Simulation summary

PbGeSi3 in R3m by vdW-DF3-opt1 → electronic DOS in a window of about ±0.2 eV centered on the Fermi energy 0.139 states/eV per atom